First-principles data

rhombohedral Au4 Zn1 [R-3m, rhombohedral], +2.4% (0001) biaxial strain by PBE+D3(BJ) (remark: doubtful) -> density of states within about 0.2 eV of the Fermi level 0.331 states/eV per atom
orthorhombic Co1 Fe1 Pd2 [Pmm2, orthorhombic] by LDA -> density of states within about 0.2 eV of the Fermi level 0.950 states/eV per atom, mean Fermi velocity 2.903 10⁵ m/s, spin polarisation near the Fermi level -67.91 %, largest spin moment on one atom 2.870 μB
CuFeF4 [Cmmm] by rSCAN (remark: doubtful) -> density of states within about 0.2 eV of the Fermi level 0.743 states/eV per atom, spin polarisation near the Fermi level -100 %
orthorhombic Au1 Pb2 S4 Sb1 [Pmmm, orthorhombic], external pressure of 1.5 GPa by PBEsol -> density of states within about 0.2 eV of the Fermi level 0.158 states/eV per atom
monoclinic Nb1 Pt1 Te4 [P2/m, monoclinic] by LDA -> density of states within about 0.2 eV of the Fermi level 0.655 states/eV per atom
L12 Pt3Sn, external pressure of 2.5 GPa by r²SCAN -> density of states within about 0.2 eV of the Fermi level 0.279 states/eV per atom, mean Fermi velocity 3.287 10⁵ m/s, melting point 1416 K [expt.: Pt3Sn (Pm-3m) at ambient pressure: melting point 1365 °C (incongruent)]
CoS [P63/mmc], at 7.5 GPa by LDA -> density of states within about 0.2 eV of the Fermi level 0.716 states/eV per atom, mean Fermi velocity 3.396 10⁵ m/s
rhombohedral Ge3 Sn1 [R3m, rhombohedral] by PBE+D3(BJ) -> density of states within about 0.2 eV of the Fermi level 0.067 states/eV per atom